Computed values

Calculations on ErTl3 in Pm-3m with GGA-PBEsol yield an average linear CTE at room temperature from full quasi-harmonic PBEsol calculations of 24.9 10⁻⁶/K and an isentropic temperature-pressure coefficient (PBEsol, 300 K) of 11.3 K/GPa.
Calculations on Ag3CuBr4 in P-43m with r2SCAN+rVV10 yield a mass per unit volume of 5.32 g/cm3, an E_hull (compound itself excluded from the hull) of 72 meV/atom and an energy of cohesion of 2.79 eV/atom.